r²SCAN+U gives LiVPO4 (space group Pnma) a shear modulus of 59 GPa and a Young's modulus of 147 GPa.

DFT-r2SCAN gives orthorhombic LiY<sub>4</sub>Co<sub>3</sub>C<sub>4</sub> (space group Fmmm, No. 69) a shear modulus of 50 GPa and a Young's modulus of 131 GPa.

DFT-PBEsol predicts that rhombohedral Y<sub>2</sub>MgCo<sub>5</sub>Ni<sub>4</sub> (space group R3m, No. 160) has a shear modulus of 59 GPa and a Young's modulus of 156 GPa.

DFT-r2SCAN predicts that trigonal Mg<sub>3</sub>W<sub>7</sub>N<sub>12</sub> (space group P-31m, No. 162) has a shear modulus of 212 GPa and a Young's modulus of 508 GPa.

DFT-r2SCAN predicts that orthorhombic Mn<sub>3</sub>B (space group Cmcm, No. 63) has a shear modulus of 117 GPa and a Young's modulus of 261 GPa.

DFT-r2SCAN predicts that Li7Fe4Co4As8 (space group Pmm2) has a shear modulus of 31 GPa and a Young's modulus of 75 GPa.

DFT-r2SCAN predicts that orthorhombic MnHfN<sub>2</sub> (space group Pna2<sub>1</sub>, No. 33) has a shear modulus of 43 GPa and a Young's modulus of 117 GPa.

DFT-r2SCAN predicts that cubic FePd<sub>6</sub>Sn (space group Fm-3m, No. 225) has a shear modulus of 52 GPa and a Young's modulus of 141 GPa.

DFT-r2SCAN predicts that Ti15Mn8Co8Ga (space group R3m) has a shear modulus of 90 GPa and a Young's modulus of 231 GPa.

r²SCAN+rVV10 gives orthorhombic TiIrAs (space group Pnma, No. 62) a shear modulus of 84 GPa and a Young's modulus of 223 GPa.

DFT-r2SCAN gives monoclinic NiTi<sub>6</sub>N<sub>7</sub> (space group P2<sub>1</sub>/m, No. 11) a shear modulus of 103 GPa and a Young's modulus of 273 GPa.

DFT-r2SCAN predicts that tetragonal Ta<sub>12</sub>O<sub>11</sub> (space group I4/mmm, No. 139) has a shear modulus of 158 GPa and a Young's modulus of 395 GPa.

r²SCAN+rVV10 predicts that orthorhombic TiMoCo<sub>2</sub>Ge<sub>2</sub> (space group Pmn2<sub>1</sub>, No. 31) has a shear modulus of 94 GPa and a Young's modulus of 243 GPa.

DFT-r2SCAN predicts that tetragonal HfFeCo<sub>2</sub> (space group P4/mmm, No. 123) has a shear modulus of 83 GPa and a Young's modulus of 213 GPa.

DFT-r2SCAN gives trigonal La<sub>2</sub>MoO<sub>6</sub> (space group P-3m1, No. 164) a shear modulus of 57 GPa and a Young's modulus of 153 GPa.

DFT-r2SCAN predicts that NiFe2O4 (space group Imma) has a shear modulus of 71 GPa and a Young's modulus of 189 GPa. When NiFe2O4 (Fd-3m) is measured, the shear modulus is 73.4 GPa (polycrystal, 298 K) and the Young's modulus is 180 GPa.